Calculated properties

Within PBE force theorem, CoMnSi in #189 (transition: Curie) is found to have a force-theorem Weiss temperature of 715 K, a width of the magnon spectrum from force-theorem calculations of 532 meV and a magnon stiffness calculated with the force theorem of 177 meV Å².
Within PBE force theorem, CuLaO6Tc2 in #155 (transition: Néel) is found to have a force-theorem Weiss temperature of -623 K, a width of the magnon spectrum from force-theorem calculations of 278 meV and a magnon speed vm (force theorem) of 98.6 km s⁻¹.
Within PBE force theorem, HMn2Ni6 in #225 (transition: Curie) is found to have a force-theorem Weiss temperature of 1073 K, a width of the magnon spectrum from force-theorem calculations of 181 meV and a magnon stiffness calculated with the force theorem of 460 meV Å².
Within PBE force theorem, CrFeO3 in #161 (transition: Néel) is found to have a force-theorem Weiss temperature of -1333 K, a width of the magnon spectrum from force-theorem calculations of 198 meV and a magnon speed vm (force theorem) of 21.6 km s⁻¹.
Within PBE force theorem, Mn3Fe3Si2P in P-62m (transition: Curie) is found to have a force-theorem Weiss temperature of 1253 K, a width of the magnon spectrum from force-theorem calculations of 604 meV and a magnon stiffness calculated with the force theorem of 368 meV Å².
Within PBE force theorem, Mn2Se4Zn in #227 (transition: Curie) is found to have a force-theorem Weiss temperature of 274 K, a width of the magnon spectrum from force-theorem calculations of 47 meV and a magnon stiffness calculated with the force theorem of 249 meV Å². When it is measured, the Curie-Weiss temperature is -560 K (spinel).
CsFeP in P4/nmm (transition: Néel) was studied in PBE force theorem, where its force-theorem Weiss temperature equals -996 K.
Within PBE force theorem, Fe6H2InZn in #225 (transition: Curie) is found to have a force-theorem Weiss temperature of 1368 K, a width of the magnon spectrum from force-theorem calculations of 478 meV and a magnon stiffness calculated with the force theorem of 459 meV Å².
alpha-MnAs in P63/mmc (transition: Curie) was studied in PBE force theorem, where its force-theorem Weiss temperature equals 675 K, its width of the magnon spectrum from force-theorem calculations equals 186 meV and its magnon stiffness calculated with the force theorem equals 432 meV Å². Experiment gives it a Curie-Weiss temperature of 270 K (NiAs type, approximate, from paramagnetic NiAs-type phase above 398 K).
Within PBE force theorem, Co5Y in #65 (transition: Curie) is found to have a force-theorem Weiss temperature of 1294 K, a width of the magnon spectrum from force-theorem calculations of 675 meV and a magnon stiffness calculated with the force theorem of 658 meV Å².
Within PBE force theorem, CoF3 in C2/c (transition: Néel) is found to have a force-theorem Weiss temperature of 33 K, a width of the magnon spectrum from force-theorem calculations of 55 meV and a magnon speed vm (force theorem) of 15.2 km s⁻¹.
Within PBE force theorem, F5NiPdRb in #38 (transition: Néel) is found to have a force-theorem Weiss temperature of -487 K, a width of the magnon spectrum from force-theorem calculations of 361 meV and a magnon speed vm (force theorem) of 99.3 km s⁻¹.